Simulation summary

We ran HSE06+D3(BJ)//r²SCAN+rVV10 on a 6-atom Mo cluster on CH3-terminated Si(111), with one CH3 per top-layer Si atom (lowest form found, unreacted with the surface) (remark: the same calculation in r2SCAN+rVV10 missed its lab check; rests on an intact structure that is metastable against reacting with the surface) and found that its energy released per atom on forming the adsorbed cluster from free gas-phase atoms (positive if exothermic) is 2.59 eV and its binding energy relative to separate adsorbed clusters of 4 and 2 atoms (positive if bound) is 4.69 eV.
When Sb_2 cluster adsorbed on a freestanding MoS2 monolayer with a top-side S vacancy concentration of 1/16 (lowest form found, unreacted with the surface) is calculated with HSE06+D3(BJ)//r²SCAN+rVV10 (remark: the same calculation in r2SCAN+rVV10 missed its lab check), the energy released per atom on forming the adsorbed cluster from free gas-phase atoms (positive if exothermic) is 2.92 eV.
We ran r²SCAN+rVV10 on a cluster of 5 Pd atoms on the bare TiN(100) surface (lowest form found, unreacted with the surface) (remark: this method missed its lab check) and found that its energy released per atom on forming the adsorbed cluster from free gas-phase atoms (positive if exothermic) is 3.59 eV and its binding energy relative to separate adsorbed clusters of 3 and 2 atoms (positive if bound) is 1.67 eV.